{"compound": "reaction Rh(cod)Cp(g) + 5/4 CH3OH(g) → Rh(s) + 13/8 cod(g) + 5/4 HCHO(g)", "system": "cod: 1,5-cyclooctadiene", "method": "ωB97M(2) with measured sublimation enthalpies", "remark": "the same calculation in ωB97M-V missed its lab check", "ΔH_298K for the reaction [eV]": 1.04}
{"compound": "the reaction Sc(Me-amd)(Cp)* → Sc(Cp)* + Me-amd* on Sc/Si-terminated ScSi(010) (axes c < a < b)", "system": "Me-amd: N,N'-dimethylacetamidinate", "method": "optB88-vdW//rev-vdW-DF2", "remark": "the same calculation in rev-vdW-DF2 missed its lab check", "Ea from the adsorbed reactant [eV]": 1.93}
{"compound": "CoH(PF₃)₄ on Co/Si-terminated CoSi(100) at an initial Co adatom coverage of 20.5 × 10¹⁴ cm⁻²", "system": "1.56 nm² cell", "method": "RPBE//rev-vdW-DF2", "remark": "the same calculation in rev-vdW-DF2 missed its lab check on clean surfaces; may include the slab's own magnetism; it may split as it lands; it binds differently on the clean surface", "change in E_ads with respect to the pristine surface (positive = less strongly bound) [eV]": 0.34}
{"compound": "fluorine diffusion from below toward the θ-CuAl₂(001) surface with Al termination", "system": "the most weakly bound atom of an adsorbed layer of 5.5 F atoms/nm² (4 per cell), with the others left on the surface, from its most stable site 2.15 to 5 Å deep to that up to 2.15 Å deep", "method": "BEEF-vdW on rescaled rev-vdW-DF2 geometries", "remark": "not checked against measurements; not the effective barrier, as the route passes a lower minimum that would trap the atom", "saddle-point energy relative to the initial site, ZPE not included [eV]": 1.25}